First-principles data

Task: estimate the DFT-r2SCAN result for hexagonal KSn2AsBr2(11-20) [#187] (8.3-Å-thick slab).
Answer: electron affinity 3.45 eV

Q: What does DFT-PBEsol give for trigonal InGaN2(11-20) [#156] (8.4-Å-thick slab)?
A: The electron affinity is 4.70 eV.